Relaxed structures from a DFT study of F on C's site next to vanadium (V, which isn't a vacancy) on Si's site in SiC (P63mc); 4H polytype, on the hexagonal site of Si and the quasi-cubic site of C

They can include metastable forms, forms that only their symmetry keeps from distorting, and reference structures, such as a clean host or a free molecule. Many lattices were held, and may come from another functional. Learned potentials proposed many of the starting structures, and made any amorphous part.

A supercell with the defect (79 C, 1 F, 79 Si and 1 V atoms, net moment 2 μB), relaxed in HSE06:
160
Lattice="-6.1558 10.6622 0 7.6948 -2.6655 -10.0772 -12.3116 -5.3311 0" pbc="T T T"
Si -3.078 -0.001 -10.059
Si -4.614 2.662 -10.055
Si -3.07 5.328 -10.052
Si 0.003 5.331 -10.053
Si 0.022 -0.014 -10.039
Si -1.527 2.658 -10.005
Si 1.562 2.653 -10.037
C -6.176 -5.322 -8.226
C -3.084 -5.323 -8.203
C -7.697 -2.663 -8.193
C -1.523 -2.651 -8.222
C 1.543 -2.666 -8.185
C 4.619 -2.668 -8.189
C -4.633 -2.644 -8.227
C -9.237 0.001 -8.188
C -6.165 0.008 -8.194
C -3.08 0.003 -8.174
C 0.012 -0.004 -8.158
C 3.075 0 -8.189
C -10.777 2.648 -8.223
C -7.699 2.664 -8.2
C -4.627 2.662 -8.162
C 1.55 2.659 -8.157
C -6.149 5.334 -8.201
C -3.076 5.341 -8.16
C -0.001 5.335 -8.166
C -1.526 2.66 -8.128
Si -4.662 -6.241 -7.647
Si 0.001 -3.553 -7.567
Si -6.159 -3.549 -7.579
Si -3.082 -3.5 -7.647
Si -7.698 -0.886 -7.56
Si -4.627 -0.873 -7.567
Si -1.539 -0.888 -7.551
Si 4.607 -0.891 -7.573
Si -9.238 1.779 -7.568
Si -6.163 1.779 -7.55
Si -7.679 4.436 -7.604
Si -0.001 7.11 -7.551
Si 1.543 -0.894 -7.545
Si -3.08 1.778 -7.536
Si 0.009 1.771 -7.525
Si 3.085 1.773 -7.547
Si -4.616 4.442 -7.55
Si -1.538 4.445 -7.533
Si 1.539 4.442 -7.546
Si -3.076 7.111 -7.546
C -3.092 -3.492 -5.783
C -10.832 4.426 -5.784
C -7.716 -6.222 -5.686
C -9.233 -3.557 -5.656
C -6.161 -3.549 -5.684
C -10.774 -0.886 -5.653
C -7.7 -0.883 -5.664
C -4.631 -0.865 -5.681
C 1.533 -0.896 -5.654
C -12.303 1.791 -5.65
C -9.237 1.786 -5.668
C -6.171 1.791 -5.655
C -4.628 4.444 -5.652
C -7.713 4.455 -5.689
C -6.162 7.103 -5.667
C -3.079 7.11 -5.654
C -1.546 -0.904 -5.65
C -3.08 1.777 -5.646
C 0.002 1.768 -5.638
C -1.537 4.449 -5.643
Si -9.295 5.37 -5.484
Si -6.187 -5.33 -5.068
Si -4.632 -2.636 -5.067
Si -10.77 -2.667 -5.033
Si -7.696 -2.662 -5.04
Si -1.552 -2.692 -5.044
Si -12.306 0.014 -5.032
Si -9.235 0.008 -5.039
Si -6.165 0.011 -5.037
Si -3.083 -0.003 -5.035
Si -0.006 -0.013 -5.03
Si 3.07 -0.003 -5.037
Si -13.851 2.673 -5.037
Si -10.758 2.695 -5.044
Si -7.709 2.676 -5.035
Si -4.619 2.665 -5.033
Si -1.536 2.668 -5.03
Si -6.164 5.338 -5.034
Si -3.08 5.334 -5.033
Si -4.619 7.992 -5.036
F -9.612 5.552 -3.874
C -9.261 -5.334 -3.15
C -7.7 -2.659 -3.153
C -4.627 -2.569 -3.196
C -6.16 0.016 -3.151
C -12.409 5.293 -3.2
C -10.775 -2.668 -3.147
C -12.292 0.033 -3.145
C -9.229 0.017 -3.15
C -3.065 -0.006 -3.147
C -0.02 -0.034 -3.144
C -13.85 2.66 -3.15
C -7.664 2.669 -3.146
C -4.596 2.651 -3.146
C -1.525 2.672 -3.144
C -10.704 2.768 -3.14
C -6.131 5.302 -3.142
C -3.07 5.326 -3.147
C -7.741 7.882 -3.14
C -4.624 7.98 -3.148
Si -10.79 -4.456 -2.525
Si -7.711 -4.447 -2.534
Si -12.3 -1.76 -2.526
Si -9.233 -1.771 -2.527
Si -6.155 -1.766 -2.531
Si -3.084 -1.791 -2.524
Si -13.847 0.894 -2.526
Si -10.743 0.944 -2.523
Si -7.684 0.896 -2.52
Si -4.607 0.877 -2.519
Si -1.538 0.886 -2.524
Si -6.12 3.533 -2.511
Si -15.395 3.552 -2.524
Si -12.311 3.572 -2.527
Si -3.067 3.552 -2.523
V -10.781 6.22 -2.467
Si -4.605 6.21 -2.514
Si -6.183 8.832 -2.522
Si -9.097 3.605 -2.386
Si -7.66 6.078 -2.386
C -10.775 -4.445 -0.631
C -12.309 -1.769 -0.633
C -9.228 -1.772 -0.632
C -6.144 -1.78 -0.626
C -13.854 0.895 -0.634
C -10.764 0.902 -0.631
C -7.678 0.892 -0.627
C -4.609 0.884 -0.622
C -1.538 0.887 -0.631
C -15.393 3.552 -0.628
C -12.306 3.556 -0.62
C -6.148 3.55 -0.612
C -3.079 3.557 -0.632
C -13.846 6.216 -0.629
C -4.613 6.214 -0.618
C -9.227 8.876 -0.618
C -6.16 8.869 -0.631
C -9.212 3.535 -0.529
C -10.75 6.207 -0.475
C -7.666 6.212 -0.528
Si -10.771 -2.664 -0.025
Si -7.686 -2.667 -0.018
Si -12.316 0.013 -0.03
Si -9.22 0.01 -0.024
Si -6.147 -0.007 -0.002
Si -3.073 -0.009 -0.004
Si -0.003 -0.015 -0.027
Si -13.852 2.67 -0.007
Si -4.611 2.66 0
Si -1.545 2.669 -0.028
Si -15.389 5.328 -0.016
Si -3.074 5.331 -0.005
Si -4.618 7.991 -0.003
